Simulation summary

At the r2SCAN level, orthorhombic CdSnO<sub>3</sub> (cadmium metastannate) in #62 (+2.25% uniaxial strain along [010], other dimensions held) shows an electron effective mass m* of 0.18 m₀.
According to PBEsol, orthorhombic Mg<sub>2</sub>TlAlI<sub>8</sub> in #65 has an electron effective mass m* of 0.45 m₀.
According to WC, hexagonal ordered W<sub>0.5</sub>Mo<sub>0.5</sub>Te<sub>2</sub> in #187 (+3% biaxial strain in the (0001) plane) has an electron effective mass m* of 0.73 m₀.
According to PBEsol, tetragonal Sr<sub>3</sub>Ti<sub>2</sub>SnO<sub>9</sub> in #123 (+1.2% uniaxial strain along [100]) has an electron effective mass m* of 0.62 m₀.
According to rev-vdW-DF2, wurtz-stannite Li<sub>2</sub>CdSnS<sub>4</sub> (+3.6% biaxial strain in the (001) plane, other dimensions held) has an electron effective mass m* of 0.25 m₀.
According to PBEsol, a sheet of GeSe (+3% biaxial strain in its plane) has an electron effective mass m* of 0.26 m₀.
At the PBE level, In2ScAlO6 in Cm (-3% uniaxial strain along [100], other dimensions held) shows an electron effective mass m* of 0.31 m₀.
At the PBEsol level, tetragonal Ca<sub>2</sub>InTaO<sub>6</sub> in #87 (remark: doubtful) shows an electron effective mass m* of 0.65 m₀.
At the PBEsol level, Mg4GeSiO8 in F-43m shows an electron effective mass m* of 0.36 m₀.
At the PBE level, NaLaHf2O6 in Amm2 shows an electron effective mass m* of 1.00 m₀.
According to PBEsol, monoclinic LaScHf<sub>2</sub>O<sub>7</sub> in #5 (+0.8% uniaxial strain along [010]) has an electron effective mass m* of 0.51 m₀.
According to PBE, SrPbZrTiO6 in F-43m (+3.6% biaxial strain in the (001) plane, other dimensions held) (remark: doubtful) has an electron effective mass m* of 0.78 m₀.
According to r²SCAN+rVV10, orthorhombic ordered Sn<sub>0.25</sub>Ge<sub>0.5</sub>Si<sub>0.25</sub>O<sub>2</sub> in #47 has an electron effective mass m* of 0.28 m₀.
According to PBEsol, hexagonal ordered W<sub>0.75</sub>Mo<sub>0.25</sub>O<sub>2</sub> in #187 has an electron effective mass m* of 0.62 m₀.
At the PBEsol level, α-Ga<sub>4</sub>GeO<sub>8</sub> (+4.5% shear strain between [010] and [001]) shows an electron effective mass m* of 0.26 m₀.
According to PBE, trigonal LaYO<sub>3</sub> (lanthanum yttrium oxide) in #156 (-0.75% uniaxial strain along [0001]) has an electron effective mass m* of 1.02 m₀.